First-principles data

Within HSE06 hybrid DFT, GaBN2 (P3m1) (-1% isotropic strain within the (0001) plane) is found to have a calculated band-gap energy of 4.71 eV.
C5H10N2Te2 (C2/c) (at 4 GPa) was studied in rVV10, where its atomic volume equals 9.2 Å³ per atom.
Within HSE06 hybrid DFT, In2CS (I-42d) is found to have a calculated direct band gap of 1.506 eV and a reciprocal of the direction-averaged inverse hole effective mass of 0.257 m0.
Within PET-MAD-S 1.6 (machine-learned potential), ordered ScGa0.5Al1.5 (R-3m) is found to have a lowest zone-center optical phonon frequency (negative if imaginary) of 134.3 1/cm.
Within DFT (PBEsol), Ca2GeS4 (P2_1/m) (-2.4% [001] uniaxial strain) is found to have an E(ε) − E(0) of 3.088 meV atom⁻¹ and a tension-positive uniaxial stress of -1.772 GPa.
Within HSE06 hybrid DFT, ZrSn3S7Se (R3m) (remark: doubtful: it includes the strain energy of another functional's geometry) is found to have a heat of formation of -0.68 eV atom⁻¹.
Al5B2P2As5 (R3m) (+3% isotropic strain within the (0001) plane) was studied in MACE-MPA-0 (machine-learned potential), where its E(ε) − E(0) equals 17.65 meV atom⁻¹ and its direction-averaged in-plane stress σ_ip (positive for tension) equals 4.644 GPa.
Within SCAN, Mg2NiGaO6 (R3) is found to have a magnetic moment of 0.10 μB per atom.
Cd2SeTe (P3m1) (+1% biaxial strain in the (11-20) plane) was studied in r2SCAN meta-GGA, where its atomic volume equals 32.3 Å³ per atom.
CuInSn (P4/nmm) was studied in r²SCAN-L (remark: doubtful: it includes the strain energy of another functional's geometry), where its configurational energy (P42/mmc ordering taken as zero) equals 5.302 meV atom⁻¹.
Ti3Si4C7 (R3m) (P = 1.5 GPa) was studied in r2SCAN meta-GGA, where its median photon energy hν for optical transitions equals 4.301 eV.
ordered Hg0.4Zn0.6S (R3m) was studied in HSE06 hybrid DFT, where its calculated direct band gap equals 1.613 eV.